bare tetragonal W2N(001), of the β-Mo2N type, surface W atom (bonded to 3 N; 2.2 Å below the surface's top heavy atom; one of 16 alike) by PBEsol ΔSCF on r²SCAN+rVV10 geometries (remark: its lab check passed, but had no case like this; the surface is metastable, as it has a lower form; its calibration, in a metal, may not carry over) -> W 4f7/2 binding energy (referenced to the Fermi level, calibrated to one measured line) 31.76 eV
intermediate in the gas-phase reaction RhCl(CO)2 + SiH2Cl2 → Rh(SiHCl2)(CO)2 + HCl, singlet, whose only reacting bonds are the old Rh-Cl and the new Rh-Si by ωB97X-D3(BJ) -> H-Cl internuclear distance for the bond formed in going from reactants to products 3.83 Å, H–Cl Mayer BO (bond made in the reaction) 0.04
bare, unpassivated NiSi(010) (space group No. 62, Pnma setting, b shortest), surface Ni atom (bonded to 4 Si, and to C of the adsorbate; 0.3 Å above the adsorbate-free surface's top heavy atom; one of 2 alike) beside intact adsorbed W(CO)6, coverage 0.89 per nm² by RPBE ΔSCF on r²SCAN+rVV10 geometries (remark: its lab check passed, but had no case like this; the thin slab distorts; the surface is metastable, as it has a lower form; a bond of the surface opens) -> binding energy offset of the nickel 2p3/2 photoemission peak from the substrate's own peak -0.33 eV
pristine Mo(110), reaction [C4H9S]* + Ru(EtCp)2 → EtCp* + [C4H9S]Ru(EtCp) (Ru(EtCp)2 = bis(ethylcyclopentadienyl)ruthenium) at a full inhibitor layer of butanethiol (bound by BuSH → C4H9S* + ½ H2; 5.9 per nm²), 1.54 nm² cell, gas at 10 Pa by transition-state theory on r²SCAN+rVV10 (remark: not checked against measurements; a structure isn't fully relaxed; an inhibitor lifts off the surface, over an unknown barrier; from a constrained structure, not a true saddle; with estimated vibrations) -> log10 of the prefactor of the reaction from the adsorbed state in s⁻¹ at 250 °C 12.9, log10[k(250 °C)/s⁻¹] for the adsorbed precursor state reacting -73.5
amorphous Ta2O5 with 4.7 OH per nm², reaction C5H13O3Si* + H2 → C5H14O3Si + H* at a full inhibitor layer of trimethoxy(propyl)silane (bound by Si(nPr)(OMe)3 + H* → SiC5H13O2* + CH4O; 1.6 per nm²), 1.27 nm² cell, gas at 10 Pa by transition-state theory on rev-vdW-DF2//r²SCAN+rVV10 (remark: r2SCAN+rVV10 missed its lab check on layers' densities and losses; one patch of a glass that a learned potential made; the slab has a lower form; with estimated vibrations) -> Arrhenius activation energy Ea with the adsorbed state as initial state, T = 250 °C 1.82 eV, log10[k(250 °C)/s⁻¹] for the adsorbed precursor state reacting -5.7, activation energy from the local Arrhenius slope for gaseous product desorption at 250 °C 0.99 eV, log10 k_des (k_des in s⁻¹) for the gaseous product at 250 °C 11.1, log10 of the reactive sticking probability at 250 °C -22.2
gaseous SiBr3N(CH3)2 by PBE0-D3(BJ) -> total dipole moment 2.44 D, HOMO energy -7.19 eV, theoretical HOMO-LUMO gap 6.29 eV, vibrational zero-point energy 228.9 kJ/mol, standard molar entropy at 298 K 444 J/(mol K)
surface reaction CH3CH(a) → CH3C(a) + H(a) on the N termination of ε-TaN(10-11) by rev-vdW-DF2 (remark: this method missed its lab check) -> intrinsic activation energy of the surface step, from the adsorbed reactant 0.41 eV
aqueous reaction Si(OSiH3)3-CH3 + H2O (Si–C cleavage, low-k organosilicate cluster model), 3 further explicit waters, in pure water, associative path by DLPNO-CCSD(T)/CBS//B3LYP-D4 plus ωB97M-V/SMD solvation (remark: this method missed its lab check; a structure keeps a stray imaginary mode) -> G_rel of the intermediate (adduct, 25 °C, separated reactants as reference) 114.7 kJ/mol
the aqueous cleavage of the Si-O bond of Si(OSiH3)2(OCH3)-OSiH3 (a cluster model of SiO2) by HF, 3 further explicit waters, etchant at 1 mol/L, associative path by LC-ωPBE-D3(BJ)/SMD//B3LYP-D4 (remark: this method missed its lab check; in ωB97M-V/SMD it lies below a neighboring minimum, so is no barrier from that side) -> Gibbs free energy of the second transition state (H transfer) relative to the separated reactants at 25 °C 49.2 kJ/mol, Gibbs free energy of TS3 (Si-O bond cleavage) relative to the separated reactants at 25 °C 50.7 kJ/mol
amorphous indium gallium zinc oxide with an atomic ratio of In:Ga:Zn = 1:3:2, Ga atom (bonded to 5 O at 1.85 to 2.07 Å), defect-free, quenched sample 4 by r2SCAN (remark: such values missed their lab check; a learned potential made the glass) -> C_Q (e²qQ/h) of ⁷¹Ga -15.7 MHz, EFG asymmetry parameter η 0.17
gaseous GaF2(thf), name: difluoro(tetrahydrofuran)gallium by ωB97M-V//ωB97X-D3(BJ) (remark: not checked against measurements) -> electron affinity (adiabatic, anion in loosely held pieces) 2.40 eV
amorphous Al2O3 with 7.2 OH per nm², reaction [C8H17S]* + Mo(CO)6 → [C8H17S]Mo(CO)5* + CO at a full inhibitor layer of 1-octanethiol (bound by OctSH + OH* → C8H17S* + H2O; 4.5 per nm²), 1.11 nm² cell by optB88-vdW//r²SCAN+rVV10 (remark: not checked against measurements; one patch of a glass that a learned potential made; the separated products may be too high; the slab has a lower form) -> overall energy change of reaction from isolated reactants to isolated products 1.68 eV
single Mo_ad on Mo-substituted W(110) (top-layer Mo atomic fraction 0.25) by PBEsol (remark: the same calculation in r2SCAN+rVV10 missed its lab check on metal adatoms; the added element's arrangement is assumed) -> adsorption energy referenced to the isolated gas-phase atom (negative if bound) -6.196 eV
h-BN (P63/mmc), Si on B's site by DD-RSH-CAM (remark: this method missed its lab check on levels) -> zero-phonon line for hole capture in charge state 0 4.35 eV, dFC (hole capture, initial charge state 0) 1.92 eV, mean phonon energy Eph for capture of a hole by the 0 charge state 65 meV, Huang–Rhys factor S (lower bound, hole capture, q = 0) 29.4, classical activation energy for non-radiative capture of a hole by the defect with charge 0 0.77 eV, emission maximum assuming radiative hole capture by a center of charge 0 2.43 eV
gas-phase dissociative electron attachment e⁻ + InCpMe2 → InCpMe⁻ (rearranged) + CH3 by ωB97M-V//ωB97X-D3(BJ) (remark: not checked against measurements) -> thermochemical threshold Eth(0 K) 0.74 eV
L12 Al3Li(111) with 16.2 O atoms per nm², deposited at random and annealed, mean of 2 samples, 111 Å² surface cell by PBEsol + Boltzmann transport (remark: the same calculation in r2SCAN missed its lab check on pure metals) -> 1 - p (0 for a specular surface) 0.911, resistivity increase due to surface scattering times film thickness, per surface, for thick films 12.89 μΩ cm nm
α-cristobalite SiO2(101) surface with 4.9 single silanol groups per nm², N atom (in C6H19GaN3; bonded to 2 C and Ga; accepting an H bond from O) of reacted Ga(NMe2)3 (turned into C6H19GaN3 (with H from the slab, on O)), coverage 0.61 per nm² by r²SCAN on r²SCAN+rVV10 geometries (remark: other products may be lower) -> Bader effective charge of nitrogen in the ground state -1.24 e, q_Bader(N) with the core hole (hole charge included) -1.18 e, increase in the adsorbate's Bader electron population with the core hole (an overestimate of the charge transfer) 0.16
rutile TiO2 supercell (8 formula units) with 1 Mg and 2 Sb substituting for Ti atoms, lowest arrangement found, stress-free, space group Imm2, the ideal rutile cell's axes a ≤ b by r²SCAN+rVV10 (remark: this method missed its lab check; the cell is polar, so this may be a frozen ferroelectric's response; undoped rutile TiO2 comes out much too soft) -> soft-mode frequency along the a axis 51 1/cm, frequency of the soft mode polarized along b 51 1/cm, soft phonon frequency for polarization along c 166 1/cm, fractional soft-mode contribution to ε_ion along a 0.63, relative contribution of the soft mode to the lattice dielectric constant along b 0.63, soft-mode fraction of the ionic dielectric constant along c 0.14
one N atom on free-standing pristine monolayer h-BN, at the transition state for passing through by HSE06-D3(BJ) on r²SCAN+rVV10 geometries (remark: bonds of the sheet break open; changing places with one of the sheet's atoms may be far easier; changing places with one of the sheet's atoms is probably far easier) -> total spin magnetic moment 1 Bohr magnetons, theoretical gap between the highest occupied and lowest unoccupied states at Γ for a sheet supercell of 72 atoms 2.63 eV
silicon dangling bond back-bonded to three silicon atoms near the interface of Si2N2O with Si(001), 1.0 Å into the Si from interface 2, total charge +1, reaction: Si-H + H on an anion → bare Si + H2 by HSE06 (remark: one path at one site in one model; the H2 is bound to the site; this method missed its lab check) -> reactant-state energy measured from the separated neutral dangling bond, H2 in vacuum and a hole at the valence band maximum of silicon -0.45 eV, ΔETS relative to a lone neutral dangling bond, H2 gas and a hole at Ev of Si 0.35 eV, energy of the final state with respect to the bare neutral dangling bond, a free H2 molecule and a hole at the silicon valence band maximum 0.17 eV
gaseous Ti(NH2)3(NMe2), name: triamido(dimethylamido)titanium by ωB97X-D3(BJ) -> q_Hirshfeld(Ti) 0.55 e, minimum Hirshfeld fragment charge q(NH₂) of one amido ligand -0.17 e, highest charge on a coordinated NH₂ group from Hirshfeld population analysis -0.15 e, partial charge of the N(CH₃)₂ ligand by Hirshfeld partitioning -0.07 e
substitutional N at the O site in low-density amorphous InGaZnO4 (ρ = 4.75 g/cm³), at an O site originally bonded to Ga at 1.82 Å, In at 2.06 Å, In at 2.11 Å, Fermi level at the conduction band minimum, against ½N2 and ½O2 by DD-PBE0 (remark: a learned potential made the glass; not checked against measurements, and a related check on crystals missed; one site in one model) -> formation energy of the defect in the +1 charge state 6.52 eV, formation energy of the defect in the -1 charge state 3.87 eV
amorphous indium gallium zinc oxide with an atomic ratio of In:Ga:Zn = 3:1:2, 96 O atoms, defect-free, quenched sample 6 by r2SCAN (remark: not checked against measurements; a learned potential made the glass) -> mean O 1s core-level binding-energy shift in the initial-state approximation for the 5 sites coordinated by 2 In and 1 Ga, referenced to the mean of all O sites -0.26 eV, average initial-state O 1s binding energy shift of the 7 atoms coordinated by 2 In, 1 Ga and 1 Zn relative to the overall O average 0.13 eV, mean O 1s core-level binding-energy shift in the initial-state approximation for the 4 sites coordinated by 2 In and 1 Zn, referenced to the mean of all O sites -0.43 eV, mean O 1s core-level binding-energy shift in the initial-state approximation for the 13 sites coordinated by 2 In and 2 Zn, referenced to the mean of all O sites 0.03 eV, initial-state ΔBE(O 1s), avg. of the 5 atoms bonded to 3 In vs. avg. of all O -0.28 eV, mean O 1s core-level binding-energy shift in the initial-state approximation for the 8 sites coordinated by 3 In and 1 Ga, referenced to the mean of all O sites 0.29 eV
amorphous indium gallium zinc oxide with an atomic ratio of In:Ga:Zn = 1:1:4, O atom (bonded to 1 In and 3 Zn; 2.98 Å from the defect) at an O vacancy (charge +2; the missing O was bonded to 4 Zn; nearest metals Zn at 2.0 Å, Zn at 2.1 Å, Zn at 2.2 Å, Zn at 2.8 Å and Zn at 3.3 Å) by r2SCAN (remark: not checked against measurements; a learned potential made the glass; without the cell's charged background, about 0.2 eV higher per unit of positive charge; with the core hole its sign may differ) -> O 1s binding energy shift in the initial-state approximation, relative to the O mean in the pristine film 0.36 eV, initial-state chemical shift of the O 1s XPS binding energy from the same atom's defect-free value -0.20 eV
WCl6 adsorbate on a hydroxylated monoclinic HfO2(-111) surface with terminal and bridging OH coverages of 2.3 and 2.3 per nm², respectively, coverage 0.76 per nm², intact by r²SCAN+rVV10 (remark: at best metastable, as a reacted form is lower in r2SCAN+rVV10; a bond of the surface opens) -> shortest Cl-Hf bond length between adsorbate and surface 2.58 Å, shortest W-O bond length between adsorbate and surface 1.85 Å, shortest O-H···Cl hydrogen bond length, from surface H to acceptor Cl 2.33 Å, maximum change in W–Cl bond length upon adsorption 0.293 Å
rhombohedral Bi2Te3 (R-3m), interstitial B by DD-RSH-CAM + a hydrogenic model with r²SCAN's band mass (remark: a lower state may be missing; spin-orbit coupling matters here, and is left out; this method missed its lab check) -> charge-state transition level (+1/0) referenced to the VBM 0.70 eV, charge-state transition level (+1/0) under the CBM 0.00 eV
solid Cu(C14H28N3OS)2 (C14H28N3OS has SMILES CC(C)N(C(=O)N=C([S-])N(C(C)C)C(C)C)C(C)C), molecular crystal, space group P-1, 1 formula unit per primitive cell by rev-vdW-DF2 -> average Cu–O bond length 1.932 Å, average Cu–S bond length 2.290 Å, closest approach of hydrogen atoms in different molecules 2.27 Å, shortest non-bonded S...H distance between molecules 2.98 Å, shortest non-bonded C...H distance between molecules 2.88 Å, shortest non-bonded Cu...C distance between molecules 3.27 Å
wurtzite-structure GaN containing 25 at.% zinc and 25 at.% titanium relative to total cations, stress-free, one quasi-random Ga24Zn12Ti12N48 cell, single domain by LDA (remark: not checked against measurements) -> elastic constant C11 297 GPa, elastic constant C12 144 GPa, elastic constant C13 127 GPa, elastic constant C33 295 GPa, elastic constant C44 71 GPa
gas-phase dissociation nHexNH2 → CH3CH2CH2CH2CH2CH2NH + H, parent molecule: hexylamine by ωB97M-V//ωB97X-D3(BJ) (remark: not checked against measurements) -> BDE at 0 K 4.21 eV
P21/c ZrO2 with 6.25% of the cations replaced by Gd and 6.25% by Nb, stress-free, one quasi-random Zr28Gd2Nb2O64 cell by HSE06 on r²SCAN+rVV10 geometries (remark: not checked against measurements; 4f levels left out) -> HOMO energy relative to the polar Pca2_1 phase, anion-aligned -0.02 eV, conduction band edge relative to that of the polar Pca21 phase, with levels aligned at the anions -0.10 eV
(111) surface of germanium covered by hydrogen atoms, band of the symmetric As-H stretch of AsH2 bonded to Ge (one mode per cell) at the reacting site after the step AsH3(g) + H* → AsH2* + H2(g) (at a surface Ge atom), 1.2 nm² cell by rev-vdW-DF2 (remark: not checked against measurements; the product may have lower forms) -> integrated IR absorption intensity per cell, polarised along the surface normal 1.4 km/mol
amorphous indium gallium zinc oxide with an atomic ratio of In:Ga:Zn = 4:2:3, Ga atom (bonded to 5 O; 3.86 Å from the defect) at interstitial H (charge -1; as H on metal; nearest metals In at 1.8 Å, Ga at 2.3 Å, Ga at 2.7 Å, Zn at 2.8 Å and Zn at 3.0 Å) by HSE06 on r²SCAN geometries (remark: such values missed their lab check; a learned potential made the glass; usually not the lowest form at this charge) -> C_Q (e²qQ/h) of ⁷¹Ga 10.4 MHz